Calculated properties

Crystal, Space group, System, Theory, Remark, Result
Ti5CuSb2, C2/c, "Li substituting for Cu, 1 in 4", DFT-r2SCAN, -, substitution energy 1.2 eV
hexagonal SnIn₅Sr₃Ba₂, P6̄m2, "neutral strontium vacancy (5-fold site), 33-site supercell", DFT-r2SCAN, -, mean outward shift of the defect site's first shell of neighbours 0.121 Å; largest shift of a host atom 0.261 Å
HfTa2NbN4, P3m1, "(11-20) surface, 7.5 Å film", DFT (LDA), -, density of states within about 0.2 eV of the Fermi level 0.642 states/eV per atom
alpha-GeTe, R3m, "titanium dopant on a germanium site, 1/16 substitution", DFT-r2SCAN, -, net spin moment of the cell 2 μB
trigonal Cr₅Ba₅O₁₄, P3̄m1, "arsenic dopant on an oxygen site (2-fold site), 1/14 substitution", DFT-PBEsol, not the ground state, calculated gap between filled and empty levels 0.000 eV
tetragonal BiAgSTe, P4/nmm, "(100) surface, 4.7-Å-thick slab", DFT-PBEsol, -, electron affinity 4.3 eV
tetragonal W₂Ti₂N₃, I4/mmm, "carbon dopant on a nitrogen site (next to 4 Ti and 2 W), 1/15 substitution", PET-MAD-S 1.6 (machine-learned potential), -, substitution energy 1.2 eV
monoclinic Au₂Pd₃Cr, P2/m, "titanium dopant on a chromium site, 1/4 substitution", DFT-PBEsol, -, lattice constant a 3.970 Å; lattice constant b 3.849 Å; lattice constant c 6.292 Å; mean distance from the doped site to its 12 nearest neighbours 2.750 Å; change in volume per atom 0.236 %
tetragonal AlPd₂ScSr, I4̄m2, -, DFT-HSE06, doubtful: it includes the strain energy of another functional's geometry, formation energy -0.8 eV/atom
tetragonal ULi₄O₅, I4/m, -, DFT-PBEsol, -, calculated band gap 2.1 eV
tetragonal PtIr₅, P4/mmm, "(101) surface, 10.6-Å-thick slab", DFT-PBEsol, -, surface energy 2.9 J/m2
rhombohedral Zr₈C₅N₃, R3̄m, "boron dopant on a carbon site (site 2 of 3), 1/10 substitution", DFT (LDA), doubtful: it includes the strain energy of another functional's geometry, substitution energy 0.9 eV
orthorhombic HfSb₂, Pnnm, "(010) surface, 3.7-Å-thick slab", HISS, doubtful: it includes the strain energy of another functional's geometry, surface energy 0.8 J/m2
SC16 GaAs, Pa-3, "Bi substituting for Ga, 1 in 16", r2SCAN+D3(BJ), -, substitution energy 1.3 eV
tetragonal Ir₃Hf₂Mg, P4/mmm, "(110) surface, 6.7-Å-thick slab", DFT-HSE06, doubtful, density of states within about 0.2 eV of the Fermi level 0.400 states/eV per atom
trigonal Co₄MoNb, P3̄m1, "(101̄0) surface, 12.1-Å-thick slab", DFT-HSE06, -, density of states within about 0.2 eV of the Fermi level 0.386 states/eV per atom; spin polarisation near the Fermi level 17.79 %; largest spin moment on one atom 2.174 μB